Computed values

We ran transition-state theory on rev-vdW-DF2//r2SCAN+rVV10 on the reaction MoO2Cl2 → MoOCl2* + O* at a full inhibitor layer of butanethiol (bound by BuSH → C4H9S* + ½ H2; 5.7 per nm²), less one molecule per cell, on bare Ru(0001) slab (1.57 nm² surface unit cell, gas-phase pressure of 10 Pa) (remark: not checked against measurements; from a constrained structure, not a true saddle; the adsorbed precursor is ionized, so this holds only at about one per cell; the inhibitors move aside, over an unknown barrier; the top may be a constrained point on the way into the layer; with estimated vibrations) and found that its log10 of the rate constant of the reaction from the adsorbed state in s⁻¹ (400 °C) is 7.0.
We ran transition-state theory on rev-vdW-DF2//r2SCAN+rVV10 on the reaction O-H* + Hf(MeCp)2Me(OMe) → O-Hf(MeCp)2(OMe)* + CH4 (Hf(MeCp)2Me(OMe) = methoxo(methyl)bis(methylcyclopentadienyl)hafnium) at a full inhibitor layer of trimethoxy(propyl)silane (bound by Si(nPr)(OMe)3 + H* → SiC5H13O2* + CH4O; 2.8 per nm²), less one molecule per cell, on amorphous SiO2 with 4.1 OH per nm² (1.45 nm² cell, gas at 10 Pa) (remark: not checked against measurements; an unconfirmed saddle; one patch of a glass that a learned potential made; the slab has a lower form; with estimated vibrations) and found that its log10 of the rate constant of the reaction from the adsorbed state in s⁻¹ (250 °C) is 1.5.
When the reaction [S]* + Ru(tmm)(CO)3 → [S]Ru(tmm)(CO)2* + CO (Ru(tmm)(CO)3 = tricarbonyl(trimethylenemethane)ruthenium) at a full inhibitor layer of butanethiol (bound by BuSH → C4H9* + S* + ½ H2; 2.7 per nm²), less one molecule per cell, on bare W(110) slab (1.48 nm² surface unit cell, gas-phase pressure of 10 Pa) is calculated with transition-state theory on optB88-vdW//r2SCAN+rVV10 (remark: not checked against measurements; a lower path may exist; an upper limit; from a constrained structure, not a true saddle; the top may be a constrained point on the way into the layer; with estimated vibrations), the log10 of the rate constant of the reaction from the adsorbed state in s⁻¹ (250 °C) is -14.7.
When the reaction Ru(tmm)(CO)3 → Ru(tmm)(CO)2* + CO (Ru(tmm)(CO)3 = tricarbonyl(trimethylenemethane)ruthenium) at a full inhibitor layer of 2,2,6,6-tetramethyl-3,5-heptanedione (enol) (bound by Hthd + NH2* → C11H19O2* + NH3; 1.7 per nm²) on a-Si3N4 slab terminated by NH2 (4.3 nm⁻²) and NH (4.3 nm⁻²) (1.16 nm² surface unit cell, gas-phase pressure of 10 Pa) is calculated with transition-state theory on ωB97M-V//r2SCAN+rVV10 (remark: not checked against measurements; from a constrained structure, not a true saddle; its edge-sharing tetrahedra may be unusually reactive; one patch of a glass that a learned potential made; the slab has a lower form; with estimated vibrations), the log10 of the rate constant of the reaction from the adsorbed state in s⁻¹ (250 °C) is -32.9.
We ran transition-state theory on optB88-vdW//r2SCAN+rVV10 on the reaction [C4H9S]* + Hf(NEtMe)4 → NEtMe* + [C4H9S]Hf(NEtMe)3 (Hf(NEtMe)4 = tetrakis(ethylmethylamido)hafnium) at a full inhibitor layer of butanethiol (bound by BuSH + OH* → C4H9S* + H2O; 3.3 per nm²) on amorphous HfO2 with 6.7 OH per nm² (1.19 nm² cell, gas at 10 Pa) (remark: not checked against measurements; from a constrained structure, not a true saddle; one patch of a glass that a learned potential made; with estimated vibrations) and found that its log10 of the rate constant of the reaction from the adsorbed state in s⁻¹ (250 °C) is -1.1.
We ran transition-state theory on optB88-vdW//r2SCAN+rVV10 on the reaction O-H* + Mo(NtBu)2(NMe2)2 → O-Mo(NtBu)2(NMe2)* + HNMe2 (Mo(NtBu)2(NMe2)2 = bis(tert-butylimido)bis(dimethylamido)molybdenum) at a full inhibitor layer of aniline (bound by aniline + OH* → C6H6N* + H2O; 4.5 per nm²) on amorphous Al2O3 with 7.2×10¹⁴ OH/cm² (1.11 nm² surface unit cell, gas-phase pressure of 10 Pa) (remark: not checked against measurements; a surface atom is drawn up, over an unknown barrier; crowded by its periodic images; from a constrained structure, not a true saddle; one patch of a glass that a learned potential made; the slab has a lower form; with estimated vibrations) and found that its log10 of the rate constant of the reaction from the adsorbed state in s⁻¹ (250 °C) is -93.8.